Calculated properties

When the reaction MoCp(CO)2(NO)(g) + 5/2 CH3OH(g) → Mo(s) + CpH(g) + 9/2 HCHO(g) + NO(g) is calculated with RPBE//rev-vdW-DF2 (remark: this method missed its lab check, putting depositions too far uphill), the ΔE_elec of reaction is 5.54 eV, the free energy of reaction, ΔGr, at 200 °C and a partial pressure of 1 bar for each gas is 3.00 eV, the free energy of reaction, ΔGr, at 300 °C and a partial pressure of 1 bar for each gas is 2.57 eV and the free energy of reaction, ΔGr, at 400 °C and a partial pressure of 1 bar for each gas is 2.14 eV.